Computed values

Calculations on a P substitutional on N (next to 1 Ti and 5 Zr) in triclinic Zr3TiN4 [P-1, no. 2] (1 in 16) with HSE (remark: doubtful: it includes the strain energy of another functional's geometry) yield a substitutional energy of 3.3 eV.
Calculations on a Pb substitutional on Sb in trigonal Hf3Zr3AuSb2 [P31m, no. 157] (1 in 6) with r²SCAN yield a substitutional energy of 1.3 eV.
With r2SCAN+D4, we obtain for an In substitutional on Zn in monoclinic RbLiZnO2 [C2/m, no. 12] (1 in 6) a substitutional energy of 1.6 eV.
With SevenNet-l3i5 (machine-learned potential), we obtain for a F substitutional on O (site 4 of 4) in tetragonal Ba2Nb5O9 [P4/mmm, no. 123] (1 in 18) a substitutional energy of 0.7 eV.
Calculations on a N substitutional on P (next to 1 Al and 3 Ga) in monoclinic Ga4AlP2Sb3 [Cm, no. 8] (1 in 6) with TM (remark: doubtful: it includes the strain energy of another functional's geometry) yield a substitutional energy of 1.2 eV.
With PET-OMat-S (machine-learned potential), we obtain for a K substitutional on Ba in rhombohedral Ba2Pt6GaGe [R-3m, no. 166] (1 in 6) a substitutional energy of 1.7 eV.
With r²SCAN, we obtain for a Cl substitutional on Br (next to 3 Sc and 1 Y) in monoclinic Y2Sc2BBr5 [C2/m, no. 12] (1 in 15) a substitutional energy of -0.4 eV.
With r²SCAN, we obtain for Pb substituting for Cu in Cu2GaAlTe4 [I-42m] (1 in 8) (remark: doubtful) a substitutional energy of 1.4 eV.
Calculations on a vanadium substitutional on Ti in γ-CuTi-type TiAg (1 in 16) with AM05 (remark: doubtful: it includes the strain energy of another functional's geometry) yield a substitutional energy of 0.7 eV.
With OFR2, we obtain for an In substitutional on Zn in tetragonal ZnNi2Se4 [I41/amd, no. 141] (1 in 4) (remark: doubtful: it includes the strain energy of another functional's geometry) a substitutional energy of 0.3 eV.
With GGA-PBEsol, we obtain for a Sn substitutional on In (site 2 of 3) in monoclinic In3GaAl2As6 [Cm, no. 8] (1 in 9) a substitutional energy of 0.9 eV.
With GGA-PBEsol, we obtain for a Sn substitutional on Al (9-fold site) in tetragonal PdAl5 [I4/mcm, no. 140] (1 in 40) a substitutional energy of 0.3 eV.
Calculations on Te substituting for S in PdAsS [P213] (1 in 8) with MACE-MPA-0 (machine-learned potential) yield a substitutional energy of 0.4 eV.
Calculations on a Cl substitutional on S (site 4 of 7) in monoclinic SnGa4S7 [Pc, no. 7] (1 in 14) with BEEF-vdW yield a substitutional energy of 1.1 eV.
With MACE-MPA-0 (machine-learned potential), we obtain for Ga substituting for B in NaBH4 [P42/nmc] (1 in 8) a substitutional energy of 2.0 eV.
Calculations on a Se substitutional on N in cubic Hf3Zn3N [Fd-3m, no. 227] (1 in 4) with HSE yield a substitutional energy of 2.9 eV.
Calculations on a Sn substitutional on In in trigonal Sr2AuIn6 [P-3m1, no. 164] (1 in 36) with GGA-PBEsol (remark: doubtful: the k-mesh, or the interpolation on it, may be too coarse) yield a substitutional energy of -0.3 eV.
With r²SCAN, we obtain for a Ru substitutional on Fe (site 2 of 2) in rhombohedral Mn3Fe4 [R3, no. 146] (1 in 20) (remark: doubtful: the cells may differ in a second way, such as a distortion that only some of them made, so their differences needn't come from the stated change) a substitutional energy of -5.0 eV.
Calculations on an Al substitutional on Ga (12-fold site) in tetragonal CaPtGa5 [P4/mmm, no. 123] (1 in 20) with HSE (remark: doubtful: it includes the strain energy of another functional's geometry) yield a substitutional energy of 0.1 eV.
Calculations on an Ag substitutional on In in rhombohedral LaPtPdIn [R3m, no. 160] (1 in 8) with GGA-PBEsol yield a substitutional energy of 0.9 eV.
With r²SCAN, we obtain for a Pt substitutional on Pd (13-fold site) in tetragonal BaCa4Pd5 [P4/mmm, no. 123] (1 in 20) a substitutional energy of -0.6 eV.
Calculations on In substituting for Ti in TiMo2Si2C5 [R3m] (1 in 4) with r2SCAN+SOC yield a substitutional energy of 3.2 eV.
Calculations on a Ta substitutional on Ti in tetragonal Ti2NbSn [P4/mmm, no. 123] (1 in 16) with rVV10 (remark: doubtful: it includes the strain energy of another functional's geometry) yield a substitutional energy of 0.4 eV.
With GGA-PBEsol, we obtain for a Ca substitutional on Ba (next to 12 Ag and 6 Au) in orthorhombic Ba2Au5Ag5 [Pmmm, no. 47] (1 in 4) a substitutional energy of 0.0 eV.
With HSE, we obtain for a W substitutional on Nb in orthorhombic Cs2AgNbSe4 [Fddd, no. 70] (1 in 4) (remark: doubtful: it includes the strain energy of another functional's geometry) a substitutional energy of 2.6 eV.
Calculations on a Zn substitutional on Ga in monoclinic Zr4GaGe7 [C2, no. 5] (1 in 4) with r2SCAN+rVV10 yield a substitutional energy of 0.4 eV.
Calculations on a Pd substitutional on In in damiaoite (PtIn2) (1 in 16) with r²SCAN (remark: doubtful) yield a substitutional energy of 0.6 eV.
Calculations on Ni substituting for Ir in IrCoPt [I4mm] (1 in 18) with SevenNet-l3i5 (machine-learned potential) yield a substitutional energy of -0.3 eV.
Calculations on a Bi substitutional on Si (site 4 of 4) in monoclinic Ti4RuNi3Si4 [Pm, no. 6] (1 in 8) with r2SCAN+rVV10 yield a substitutional energy of 2.5 eV.
Calculations on a S substitutional on Sb (7-fold site) in monoclinic Ba5Sb4 [P21/c, no. 14] (1 in 16) with r²SCAN yield a substitutional energy of -1.7 eV.
Calculations on a K substitutional on Cs in tetragonal Cs2PtF4Cl2 [I4/mmm, no. 139] (1 in 8) with r²SCAN yield a substitutional energy of 0.3 eV.
With SOGGA, we obtain for In substituting for Cd in CdBi2 [I4122] (1 in 8) (remark: doubtful: it includes the strain energy of another functional's geometry) a substitutional energy of -0.1 eV.